Simulation summary

LDA run on InAl3SbAs3 (P3m1, no. 156), at the lattice parameters of GaAl3SbAs3 finished: theoretical energy gap = 0.5 eV
TPSS run on O (I4/mmm, no. 139), external pressure of 4 GPa finished: theoretical energy gap = 0.0 eV
vdW-DF-C09 run on HfMoCN (P3m1) finished: theoretical energy gap = 0.0 eV
GGA-PBEsol run on calcium lanthanum sodium selenide Ca2LaNaSe4 (Cmmm, no. 65) finished: theoretical energy gap = 1.9 eV
r²SCAN run on MnB4 (Pnnm), +1.5% uniaxial strain along [001], other dimensions held finished: theoretical energy gap = 0.0 eV
r²SCAN run on MgSiCl6 (R-3, no. 148) finished: theoretical energy gap = 3.7 eV
DD-RSH-CAM run on CsKTeF6 (P312), +2.4% shear strain between [0001] and [11-20] finished: theoretical energy gap = 8.5 eV
GGA-PBEsol run on intermetallic Mn3Co (P63/mmc, no. 194) finished: theoretical energy gap = 0.0 eV
HSE run on titanium bismuth ruthenium oxide TiBi2RuO6 (R3, no. 146) finished: theoretical energy gap = 2.0 eV
r²SCAN run on Sb2InSn (P4/mmm), -1% biaxial strain in the (001) plane finished: theoretical energy gap = 0.0 eV
GGA-PBEsol run on RbKBrI (P4/mmm), +1.6% biaxial strain in the (110) plane finished: theoretical energy gap = 3.9 eV
PBEsol+DMFT run on intermetallic TiMnFePt (Pmmm, no. 47), ε = +2.4% along [001], all other strain components zero finished: theoretical energy gap = 0.0 eV
WC run on alpha-NbO2 (I41/a, no. 88) finished: theoretical energy gap = 0.4 eV [observed: band gap 0.88 eV]
MVS run on MgMn2SnO6 (R3) finished: theoretical energy gap = 0.2 eV
GFN1-xTB (tight binding) run on SnGe7C2 (I-4m2, no. 119), uniaxially strained by +1.5% along [100] finished: theoretical energy gap = 0.0 eV
GGA-PBEsol run on ZrSn3S7Se (R3m) finished: theoretical energy gap = 0.5 eV